Calculated properties

thermal ALD of Mo5Si3 on Si-terminated Mo5Si3(110) from Mo((CH3)3CN)2(N(CH3)2)2, then Si2H6, doses: 10 Pa for 2 s then 100 Pa for 10 s, with 5 s purges by a mean-field microkinetic model on rev-vdW-DF2 (worse than guessing on published processes) (remark: this model missed its lab check; growth from the precursor alone may be false; the model has no sink for the precursor's carbon, so any that stays limits growth; saturation is unsure, as dense layers rebuild the surface; no growth of Mo5Si3, with solid Si3N4 favoured; that may be false, as this functional puts deposition too far uphill; not yet steady) → net Mo loading per cycle at T = 300 °C 0.012 atoms/nm², net Si loading per cycle at T = 300 °C 0.024 atoms/nm²